Simulation summary

1. L12 MnNi3 (Pm-3m), Be substituting for Mn, 1 in 8: PBEsol D(E) averaged from about 0.4 eV below to about 0.4 eV above EF 1.132 states/eV per atom, spin polarisation of the electronic states near the Fermi level 14.40 %, net magnetic moment of the simulation cell (spin only) 32.26 μB, largest single-site spin moment (m_max) 3.071 μB
2. Ta2Zr4Si3C2 (C2, monoclinic): AM05 D(E) averaged from about 0.4 eV below to about 0.4 eV above EF 0.416 states/eV per atom
3. Pt9Zn2In (P4/mmm): r2SCAN+SOC D(E) averaged from about 0.4 eV below to about 0.4 eV above EF 0.743 states/eV per atom
4. MoWGeSi3 (P4/mmm, tetragonal), Nb atom occupying a W lattice site (next to 2 Ge and 8 Si), 1 out of 8: PBEsol D(E) averaged from about 0.4 eV below to about 0.4 eV above EF 0.187 states/eV per atom